{"formula": "Sr(OH)Br", "sg": "C2/m", "xc": "r2SCAN", "DOS effective mass md* of the conduction band [m_e]": 0.38, "conduction-band effective DOS at 300 K [cm^-3]": 5.8e+18, "energy distance from the lowest conduction band to the next [eV]": 1.91, "mh [m_e]": 2.6, "density of states effective mass of holes [m_e]": 4.2, "effective valence band density of states (300 K) [cm^-3]": 2.2e+20}
{"formula": "Pu2AcRb3S6", "sg": "C2/m", "xc": "r²SCAN+rVV10", "DOS effective mass md* of the conduction band [m_e]": 7.2, "conduction-band effective DOS at 300 K [cm^-3]": 4.9e+20, "ΔE to next CB (same spin) [eV]": 0.02, "energy of the opposite-spin conduction band minimum above the CBM [eV]": 0.85, "mh [m_e]": 10, "density of states effective mass of holes [m_e]": 4.9}